Calculated properties

Calculations on LiFeHfTiO6 [R3] with PBEsol+SOC yield a largest single-site spin moment (m_max) of 3.939 μB and a max. abs. orbital moment on a single atom of 0.016 μB. Calculations on CsRb2RhO4 [I-4m2] (-3% uniaxial strain along [001], other dimensions held) with HSE06 yield a largest single-site spin moment (m_max) of 0.919 μB, a strain energy of 2.559 meV per atom and a uniaxial stress (tension positive) of -1.134 GPa.